crystal & symmetry & functional & magnetic moment [Bohr magnetons per atom] \\
\hline
tetragonal MgInAlTe$_4$ & I$\bar{4}$, no. 82 & r2SCAN+rVV10 & 0.00 \\